Simulation summary

ωB97M-V//ωB97X-D3(BJ) run on gas-phase dissociation Cu(nacnac)(N2)⁺ → Cu(nacnac)⁺ + N2, nacnac: N,N'-dimethyl-2,4-pentanediiminato (remark: not checked against measurements) finished: dissociation energy at 0 K = 0.62 eV
PBEsol on HSE06 geometries run on diamond-cubic germanium, Mn(i), q = +2, S = 5/2, near-Td symmetry, experimental lattice parameters finished: net spin on all the Ge atoms = 1.19 electrons, net spin on all the Mn atoms = 3.81 electrons
r²SCAN on HSE06 geometries run on disilicon dinitride oxide (Si2N2O) (Cmc2_1), Ni(Si), charge -1, spin 3/2, about C1 symmetry, nucleus: Si with 1 O at 1.59 Å and 3 N at 1.73 to 1.74 Å, 3.15 Å from the atom with the most spin (remark: the isotropic part lacks core polarization) finished: isotropic ²⁹Si hyperfine coupling a = -4.98 MHz, axial ²⁹Si hyperfine coupling b (A∥ = a + 2b) = -1.01 MHz
r2SCAN meta-GGA run on V_O near the interfaces of SiO2 on the two polar faces of 4H-SiC, 3.1 Å into the amorphous SiO2 from interface 1, the Si face, (0001), of 4H-SiC against SiO2, total charge 0, reaction: Si-Si + NH3 → Si-NH2 + H-Si (remark: one path at one site in one model; the bonds that change differ from those named; an end point may not be fully relaxed; the reactants have a lower arrangement; not checked against measurements) finished: forward barrier = 1.11 eV
HSE06 hybrid DFT run on oxygen vacancy near the SiO2/Si(110) interface, 5.0 Å into the amorphous SiO2 from interface 1, total charge 0, reaction: Si-Si + H2 → Si-H + H-Si (remark: one path at one site in one model; not checked against measurements) finished: energy of the initial state relative to the neutral site alone and H2 in the gas = 0.16 eV, energy of the transition state relative to the neutral site alone and H2 in the gas = 2.21 eV, energy of the final state relative to the neutral site alone and H2 in the gas = -0.42 eV
ωB97M-V/SMD//B3LYP-D4 run on second transition state for aqueous HF2⁻ cleaving the Si-Si bond of the Si model cluster SiH2(SiH3)-SiH3, 2 further explicit waters, etchant at 1 mol/L, associative path; at this point: Si-Si breaks finished: Si-Si Wiberg bond order (bond to the leaving group) = 0.65, intrinsic atomic orbital charge on the central Si = 0.60 e, intrinsic atomic orbital charge on the leaving Si = 0.04 e
HSE06 ΔSCF run on pseudomorphic Al0.25Ga0.75N layer on a GaN(0001) substrate, N atom (bonded to 3 Ga at 1.87 to 1.98 Å and 1 Al at 1.94 Å; 3.3 Å from the defect's centre; 4.2 Å into the Al0.25Ga0.75N from the interface at the N face (000-1) of GaN) at an N vacancy (charge +3; 4.1 Å into the Al0.25Ga0.75N from the interface at the N face (000-1) of GaN) in a stack (remark: atoms' shifts narrowly missed their lab check; one small model of the interface; the alloy is an ordered stand-in) finished: core-level N 1s binding-energy shift (relative to the same atom without the defect) = 1.36 eV
RPBE run on 6-atom palladium nucleus on the clean TaC(100) surface, unreacted adsorbed state (remark: the same calculation in r2SCAN+rVV10 missed its lab check) finished: energy of the heaped or upright form less the flat-lying form = 0.03 eV
HSE06-D3(BJ)//r²SCAN+rVV10 run on Si(100)-2×1 fully terminated by H–Si–Si–H dimers, reaction Si-H* + InMe2(dmp) → Si-InMe(dmp)* + CH4 (ligand exchange on a hydrogen-ended surface; dmp = 3-dimethylaminopropyl), calculated in a cell of 1.18 square nanometers (remark: its k-points omit Γ, so the gap may be too wide) finished: theoretical gap of the thin slab with its surface states (before the step) = 2.12 eV, highest occupied level of the slab (before the step, relative to vacuum) = -5.50 eV, lowest unoccupied level of the slab (before the step, relative to vacuum) = -3.38 eV, theoretical gap of the thin slab with its surface states (at the transition state) = 2.04 eV, theoretical gap of the thin slab with its surface states (after the step, with any gaseous product gone) = 2.12 eV, highest occupied level of the slab (after the step, with any gaseous product gone, relative to vacuum) = -4.62 eV
PBEsol ΔSCF on r²SCAN+rVV10 geometries run on bare anatase-phase TiO2 (101) substrate, F atom (bonded to C; one of 3 alike) of intact adsorbed CF3COOH, θ = 0.86 nm⁻² (remark: not checked against measurements) finished: core-level F 1s binding-energy shift (relative to F bonded to C in gaseous CF3COOH) = -0.95 eV
DFT (PBEsol) run on Cu diffusion along the coincidence interface of Ru(0001) with Ti-terminated TiN(111), matched at 16:13 surface cells, rotated by 13.9°, TiN strained by 0.3% and 0.3% (remark: the same calculation in r2SCAN missed its lab check; an idealized interface) finished: segregation energy from its most stable site in bulk Ru (negative if bound) = -0.66 eV
harmonic transition-state theory on r²SCAN+rVV10//rev-vdW-DF2 run on elementary step *Hf(NH2)F2 → *Hf(HF)(NH)F on the Hf/N-terminated (100) surface of HfN (remark: the same calculation in rev-vdW-DF2 missed its lab check on barriers; no saddle, and the path may rise further) finished: log10 of the forward rate constant in s⁻¹ (200 °C) = -16.0, log10 of the forward rate constant in s⁻¹ (300 °C) = -10.7, log10 of the forward rate constant in s⁻¹ (400 °C) = -7.0, log10 of the backward rate constant in s⁻¹ (300 °C) = 7.6
r²SCAN+rVV10 run on MFM capacitor of o-phase (Pca21) Hf0.5Zr0.5O2 (001) with its HfN(001) top and bottom electrodes shorted, 8 cation planes thick, ordered alloy, rock-salt HfN strained to fit the film, abrupt single-domain model, polarization counted from cubic fluorite, at the interface that the polarization points toward (remark: not checked against measurements; the film became distorted at an interface) finished: distance from the film's outermost cations to the electrode's first plane = 2.55 Å, buckling of the electrode's first plane = 0.34 Å, Bader charge of the nearer half of the electrode = 0.22 e/nm², mean Bader charge of the film's outermost O = -1.36 e, greatest height of the film's O beyond its outermost cations = 0.57 Å
PBEsol on rescaled r²SCAN geometries run on copper (Cu) (Fm-3m), Mn_Cu-O_i pair, 108-site cell, d_pair = 4.07 Å, 1 host neighbor in common, CN(O–Cu) = 6 (remark: not checked against measurements) finished: binding energy (positive if they attract) = 0.027 eV
r2SCAN meta-GGA run on amorphous In-Ga oxide (In:Ga = 1:1), Ga atom (neighbours O at 1.86, 1.89, 1.97 and 2.16 Å; H at 1.65 Å; nearest metal In at 2.90 Å; 1.65 Å from the defect) at an O vacancy holding two H (charge 0; as two H on metals; the missing O was bonded to 2 In and 2 Ga; nearest metals Ga at 2.2 Å, Ga at 2.2 Å, In at 2.3 Å, In at 2.8 Å and In at 3.4 Å) (remark: not checked against measurements; a learned potential made the glass; with the core hole its sign may differ) finished: initial-state Ga 1s binding-energy shift (relative to its element's mean in the defect-free film) = -0.10 eV, initial-state Ga 1s binding-energy shift (relative to the same atom without the defect) = 0.03 eV
harmonic transition-state theory on r²SCAN+rVV10//rev-vdW-DF2 run on the reaction Cu(hfac)(cod)* → Cu(hfac)* + cod* on Al-terminated θ-CuAl2(001) precovered with 3.8 CH3 per nm², 1.83 nm² cell, cod: 1,5-cyclooctadiene, hfac: hexafluoroacetylacetonate (remark: the same calculation in rev-vdW-DF2 missed its lab check on clean surfaces' barriers; the saddle has no imaginary mode on a rigid slab; the surface itself rearranges; the search may have missed a lower arrangement of the layer; may be too fast, as any rise to the separated fragments isn't counted; further bonds break past the saddle) finished: log10 of the reaction probability per collision from the gas (300 °C, if the layer doesn't block it) = 0.0
HSE06 hybrid DFT run on substitutional F at the O site in a-InGaZnO with In:Ga:Zn = 2:3:1, where the removed O had bonds to Ga (1.91 Å), Zn (1.95 and 1.98 Å) and In (2.20 Å) (remark: a learned potential made the glass; not checked against measurements; one site in one model; a lower form of another sort isn't counted) finished: reaction energy of filling the O vacancy (negative if favourable) (from ½F2, charge 0 when empty and +1 when filled, Fermi level at the conduction band minimum) = -3.93 eV, reaction energy of filling the O vacancy (negative if favourable) (from ½F2, charge +2 when empty and +1 when filled, Fermi level at the conduction band minimum) = -4.90 eV
LAK on r²SCAN geometries run on amorphous ternary oxide containing gallium and zinc in a mole ratio of 5 to 1, O atom (bonded to 2 Ga and 1 Zn; 3.08 Å from the defect) at interstitial H (charge -1; as H on metal; nearest metals Ga at 1.5 Å, Zn at 2.0 Å, Ga at 3.0 Å, Ga at 3.3 Å and Ga at 3.3 Å) (remark: such values missed their lab check; a learned potential made the glass; usually not the lowest form at this charge; includes a lasting rearrangement of the glass; the sign means little, as η is near 1) finished: quadrupole coupling C_Q of ¹⁷O = -4.38 MHz
RPBE at r²SCAN's lattice run on CuAu-type In0.5Ga0.5As, (S(As) + V(Ga)) complex, In/Ga ordered on alternating (001) planes (real alloy mostly random), charge state -2, Cs symmetry finished: bond length S-Ga (at the defect, 64-site cell, one k-point) = 2.376 Å
r²SCAN ΔSCF on r²SCAN+rVV10 geometries run on clean β-Si3N4(10-10) surface, surface N atom (bonded to 3 Si; 2.1 Å below the adsorbate-free surface's top heavy atom) beside reacted AlMe3 (split into CH3Al (on N) and 2 × CH3 (on Si)), θ = 0.76 nm⁻² (remark: its lab check passed, but had no case like this; other products may be lower) finished: core-level N 1s binding energy (from the vacuum level of the adsorbate-free surface, calibrated to one measured line) = 402.76 eV, core-level N 1s binding-energy shift (relative to the substrate's own line) = -0.76 eV, initial-state part of the N 1s shift (relative to the substrate's own line) = -0.72 eV, final-state (screening) part of the N 1s shift (relative to the substrate's own line) = -0.04 eV
r²SCAN+rVV10//rev-vdW-DF2 run on surface reaction NH* + O* → OH* + N* on the Pt(111) surface (remark: not checked against measurements) finished: reaction energy (each species adsorbed separately) = 0.43 eV
harmonic transition-state theory on rev-vdW-DF2 run on reaction H2* → 2 H* on Ni-terminated δ-Ni2Si(100) (axes b < a < c) precovered with 13.4 Si per nm², 1.05 nm² of surface per periodic cell (remark: this method missed its lab check on clean surfaces' barriers; the surface itself rearranges) finished: log10 of the backward rate constant in s⁻¹ (300 °C, per site at unit coverages) = -3.5
RPBE//rev-vdW-DF2 run on the reaction Mo(NH2)(PF3)2* → Mo(NH2)(PF3)* + PF3* on Mo/N-terminated β-Mo2N(001) (remark: this method puts whole depositions too far uphill) finished: reaction energy (each species adsorbed separately) = -0.12 eV
optB86b-vdW on r²SCAN geometries run on Ru2Al3 (I4/mmm), vacancy-mediated migration of niobium, Al-substitutional, in a pair with V_Al, rich limits at Δμi = 0 or zero vacancy formation energy, whichever is reached first, without other compounds (remark: the same calculation in r2SCAN missed its lab check; a lower, disordered structure isn't counted; an upper bound; diffusion in real samples may be far faster) finished: activation energy of diffusion with equilibrium vacancies (Ru-rich) = 2.95 eV, activation energy of diffusion with equilibrium vacancies (Al-rich) = 4.06 eV
HSE06 hybrid DFT run on monoclinic hafnium dioxide, Os(Hf), charge +2, spin 1, about C1 symmetry, nucleus: Hf with 7 O at 2.02 to 2.23 Å, 3.44 Å from the atom with the most spin (remark: hardly checked against measurements for such a metal; the isotropic part lacks core polarization) finished: isotropic ¹⁷⁷Hf hyperfine coupling a = 8.30 MHz, axial ¹⁷⁷Hf hyperfine coupling b (A∥ = a + 2b) = 0.86 MHz
r²SCAN+rVV10//rev-vdW-DF2 run on the reaction Al(CH3)3* → Al(CH3)2* + CH3* on Mo(110) precovered with 2.9 (CH3)3CN per nm², 1.75 nm² cell (remark: the same calculation in rev-vdW-DF2 missed its lab check on clean surfaces' barriers; any barrier to entering the layer is left out) finished: energy of the transition state relative to the gas-phase reactant = -0.85 eV
HSE06 hybrid DFT run on C_O with added H near the a-HfO2/a-InGaZnO4 interface, distance from interface 1 into the amorphous InGaZnO4: 6.7 Å (remark: one site in one model; one charge is only metastable; the glass itself may hold the carrier; the passivant doesn't stay bonded at the defect; a nearby site is lower; a lower state of another sort isn't counted; includes a wider rearrangement of the stack; an unsure charge correction; this method missed its lab check) finished: transition level above valence band of amorphous InGaZnO4 (+7/+5) = 3.03 eV
HISS run on beta-gallia (C2/m), Re(Ga), Ga sublattice position coordinated by 6 O atoms, mean separation 2.00 Å, total spin magnetization 1 μB (charge state +3), 2 μB (charge state +2) finished: mass-weighted displacement ΔQ between the charge states (+3/+2) = 2.32 amu^½ Å, largest displacement of an atom between the charge states (+3/+2) = 0.15 Å
r2SCAN meta-GGA run on Ta4N5 (I4/m), Sn(Ta) (remark: not checked against measurements) finished: solution energy (against bulk Sn and bulk Ta) = 5.08 eV
HSE06 hybrid DFT run on monoclinic zirconium oxide, Mo(Zr), charge-state-specific ground-state geometry (remark: the supercell may bias an open shell's anisotropy; not checked against measurements) finished: slope of the formation energy with tensile biaxial strain in the (001) plane (charge 0) = 50 meV/%, slope of the formation energy with tensile strain under uniaxial stress along [100] (charge 0) = 11 meV/%
r2SCAN meta-GGA run on rhombohedral yttrium oxyfluoride (R-3m), Sr(Y) (remark: this charge state isn't settled) finished: Bader charge of the Sr atom (defect charge +3) = 1.67 e
r²SCAN+rVV10 run on Si0.5Ge0.5(100), with OH on each dimer's Si and H on its Ge, on alternate sides of the row, band of the Si-O stretch of OH bonded to Si (2 modes per cell) at the reacting site after the step O-H* + MoO2Cl2 → O-MoO2Cl* + HCl, cell covering 1.2 square nanometres (remark: one random arrangement of the alloy; the product may have lower forms) finished: harmonic wavenumber of the band's lowest mode = 829 cm-1, harmonic wavenumber of the band's highest mode = 833 cm-1